First-principles data

An O atom (in ClMoO2; bonded to Mo) of reacted MoO2Cl2 (split into ClMoO2 (on Ge and Si) and Cl (on Si)) on clean p(2×2)-reconstructed Si<sub>0.5</sub>Ge<sub>0.5</sub>(100) surface with asymmetric dimers (at a coverage of 0.82/nm²) was studied in PBEsol ΔSCF on r2SCAN+rVV10 geometries (remark: not checked against measurements; one random arrangement of the alloy; other products may be lower; less sure, as electrons probably drifted into a level that the hole pulls down), where its E<sub>B</sub>(O 1s) − E<sub>B</sub>(O 1s, O bonded to Mo in MoO<sub>2</sub>Cl<sub>2</sub> gas) equals -2.69 eV. S on the O site (S<sub>O</sub>) in zincite (ZnO) (charge 0, atom: O with 4 Zn at 1.98 Å, 5.2 Å from the defect) was studied in PBEsol ΔSCF on r2SCAN geometries (remark: such values missed their lab check), where its O 1s core-electron binding energy shift (ΔCEBE) relative to the pristine lattice equals 0.01 eV.